DFT results

| Compound | Space group | Method | Vibrational contribution to the free energy at 50 K [meV atom⁻¹] | Vibrational contribution to the free energy at 100 K [meV atom⁻¹] | Vibrational contribution to the free energy at 200 K [meV atom⁻¹] | Vibrational contribution to the free energy at 298 K [meV atom⁻¹] | Vibrational contribution to the free energy at 600 K [meV atom⁻¹] | Vibrational contribution to the free energy at 1000 K [meV atom⁻¹] |
|---|---|---|---|---|---|---|---|---|
| Cs2IrBr4Cl2 | I4/mmm | r2SCAN+rVV10 | 20 | 12 | -18 | -59 | -229 | -515 |
| Ba2AuTe2F2 | P-4m2 | r2SCAN+rVV10 | 22 | 15 | -13 | -51 | -214 | -489 |